ordered CuGa0.5Al0.5Te2 in No. 82 / DD-r2SCANH with spin-orbit coupling / difference between the lowest direct and fundamental band gaps (E_dir − Eg) in DD-r2SCANH 0.12 eV
ZnPd2Si in No. 4 / RPBE / H adsorption energy (RPBE) 0.15 eV / CO adsorption energy using the revised PBE functional of Hammer, Hansen and Nørskov -0.78 eV
MgZrCo4 in F-43m / r²SCAN / ΔHf -0.1 eV per atom
TaCa3F11 in No. 2 / r2SCAN+rVV10 / atomic volume 12 Å3/atom
LaCuSb2 in P4/nmm / r2SCAN+rVV10 / mass per unit volume 7.49 g/cm^3 / energy relative to competing phases -14 meV atom⁻¹ / cohesive energy of the solid 4.33 eV per atom / density of states at the Fermi level 0.36 per eV per atom
Al2BeSiAs4 in No. 7 / r²SCAN / calculated bandgap energy 1.4 eV
AlAgSeS in No. 33 / DD-r2SCANH with spin-orbit coupling / calculated bandgap energy 3.4 eV
MgLa2GeO6 in No. 148, ion: H, by: interstitial, directions: 3 / r2SCAN (on a learned potential's structures, which DFT didn't relax again where its forces were small, with any size correction from that potential's own relaxations) / 3D percolation barrier for interstitial H migration 0.47 eV
Sc2La2BaSi2S in No. 123 / r²SCAN / largest atom-resolved magnetic moment 0.27 μ_B / net magnetization 0.10 T / modulus of the electron spin polarization P(EF) 76 %
Ru2CoW in No. 63 / r²SCAN / shear modulus G 165 GPa / E-modulus 417 GPa
V2PaSi2C(110) slab in No. 139 / r²SCAN / WF 3.4 eV
CaScHf3N5 in C2/m, (100) surface / r²SCAN / WF 1.4 eV